Calculated properties

r2SCAN0 run on Ba7Ca8ZnO16 in Pmn2_1, #31 finished: density = 4.80 g/cm³
r2SCAN+U+rVV10 run on BiFeO4 in I4_1md, #109 finished: density = 7.56 g/cm³, energy above competing phases = 47 meV/atom
r2SCAN run on InBO2 in P41 finished: density = 4.30 g/cm³, energy above competing phases = 76 meV/atom, cohesive energy = 5.50 eV/atom
r2SCAN+rVV10 run on gallium(III) sulfide in Cmc2_1, #36 finished: density = 3.63 g/cm³, energy above competing phases = 11 meV/atom, cohesive energy = 3.86 eV/atom [lab value: Ga2S3 (Cc): cohesive energy = 3.92 eV per atom (heats of formation); Ga2S3 (monoclinic, wurtzite superstructure, Cc): density = 3.77 g/cm³]
r2SCAN run on Ta2Mo2GaB4 in Immm, #71 finished: density = 11.03 g/cm³, energy above competing phases = 83 meV/atom, cohesive energy = 6.64 eV/atom, states at Fermi level = 0.36 per eV per atom
r2SCAN+rVV10 run on Li3BiMg2O6 in C2/m finished: density = 5.27 g/cm³, energy above competing phases = -3 meV/atom, cohesive energy = 4.50 eV/atom
r2SCAN+rVV10 run on LiC4 in R-3m finished: density = 2.49 g/cm³, energy above competing phases = 118 meV/atom, cohesive energy = 6.41 eV/atom, states at Fermi level = 0.16 per eV per atom
r2SCAN run on BeScTa2N4 in P2/m, #10, nonmagnetic calculation finished: density = 9.64 g/cm³, cohesive energy = 6.83 eV/atom, states at Fermi level = 0.281 per eV per atom
r2SCANh run on Ca7MgZn8O16 in P1 finished: density = 4.84 g/cm³, energy above competing phases = 72 meV/atom
r2SCAN run on Ni2GeSi in Pmmn, #59 finished: density = 7.45 g/cm³, energy above competing phases = 132 meV/atom, cohesive energy = 4.73 eV/atom, states at Fermi level = 0.29 per eV per atom
r2SCAN+rVV10 run on thallium(I) telluride in P-3m1, #164 finished: density = 8.60 g/cm³, energy above competing phases = 27 meV/atom, cohesive energy = 2.72 eV/atom [lab value: Tl2Te (C2/c): cohesive energy = 2.22 eV per atom (heats of formation)]
r2SCAN run on Ag3Sn5P6 in I-42m, #121 finished: density = 5.55 g/cm³, energy above competing phases = 47 meV/atom, cohesive energy = 3.24 eV/atom
r2SCAN run on PbZrO4 in Cmmm, #65 finished: density = 7.45 g/cm³, energy above competing phases = 38 meV/atom, cohesive energy = 5.63 eV/atom
r2SCAN+rVV10 run on Ge2Se3S in I2_12_12_1, #24 finished: density = 4.52 g/cm³, energy above competing phases = 20 meV/atom, cohesive energy = 3.51 eV/atom
r2SCAN run on Fe5As2Te2 in P4_2/m, #84 finished: density = 7.07 g/cm³, cohesive energy = 3.74 eV/atom, states at Fermi level = 0.483 per eV per atom
r2SCAN run on Ti3Ta2V4C6 in C2/m, #12 finished: density = 7.71 g/cm³, energy above competing phases = 21 meV/atom, cohesive energy = 7.05 eV/atom, states at Fermi level = 0.26 per eV per atom